First-principles data

TiNbMoZn (space group P4mm, No. 99), ε_[001] = -3%, uniaxial by PET-OMat-S (machine-learned potential) → strain energy 5.477 meV per atom, longitudinal stress in uniaxial tension (+) or compression (−) -3.665 GPa
ZnCd4S2Se3 (space group R3m, No. 160), +1% equibiaxial strain in (0001) by PBEsol → strain energy 1.425 meV per atom, average in-plane normal stress (+ tensile, − compressive) 0.888 GPa
gamma-MoC (space group P-6m2), +1% biaxial strain in the (10-10) plane by PET-OMAD-S (machine-learned potential) → strain energy 4.388 meV per atom, average in-plane normal stress (+ tensile, − compressive) 6.895 GPa
MgCd2S2Te (space group P3m1, No. 156), +3% equibiaxial strain in (0001) by r2SCAN → strain energy 13.31 meV per atom, average in-plane normal stress (+ tensile, − compressive) 2.499 GPa
Si (space group C2/m), +3% biaxial strain in the (001) plane by PBEsol → strain energy 17.45 meV per atom, average in-plane normal stress (+ tensile, − compressive) 4.339 GPa
magnesium telluride (space group R3m, No. 160), (0001) biaxial strain, ε∥ = +1%, ε⊥ = 0 by PBEsol+D3(BJ) → strain energy 1.758 meV per atom, average in-plane normal stress (+ tensile, − compressive) 0.871 GPa
AgC2N3 (space group Pnma), -3% uniaxial strain along [001] by PBEsol → strain energy 0.342 meV per atom, longitudinal stress in uniaxial tension (+) or compression (−) -0.255 GPa
zinc blende aluminium nitride, +4.5% axial strain along [001] at fixed cross-section by MEAM (force field) → strain energy 17.94 meV per atom, longitudinal stress in uniaxial tension (+) or compression (−) 11.94 GPa
InAl3SbAs3 (space group P3m1), +3% biaxial strain in the (10-10) plane, other dimensions held by LDA → strain energy 20.37 meV per atom, average in-plane normal stress (+ tensile, − compressive) 4.202 GPa
Cd2Zn3Te5 (space group I-4m2, No. 119), shear strain of +1.2% between the [100] and [001] directions by MACE-MPA-0 (machine-learned potential) → strain energy 0.323 meV per atom, σ_shear 0.265 GPa
TiSi3C4 (space group Amm2, No. 38), +2% equibiaxial strain in (001) by GFN1-xTB (tight binding) → strain energy 7.899 meV per atom, average in-plane normal stress (+ tensile, − compressive) 5.509 GPa
orthorhombic lanthanum scandium oxide, -0.8% equibiaxial strain in (001) by r2SCAN → strain energy 1.473 meV per atom, average in-plane normal stress (+ tensile, − compressive) -2.238 GPa